Crystal & Space group & Case & Theory & avg. 1NN radial relaxation around the defect (+ outward, − inward) [angstrom] & Largest host-atom relaxation distance [angstrom] \\
\hline
ordered Ge0.75Si0.25 & No. 2 & neutral antisite Si on the Ge sublattice (next to 2 Ge and 2 Si), 32-atom cell & r²SCAN & -0.038 & 0.040 \\
O2Si & No. 5 & neutral vacant O site (site 4 of 5), 24-atom cell & PBEsol & -0.280 & 0.311 \\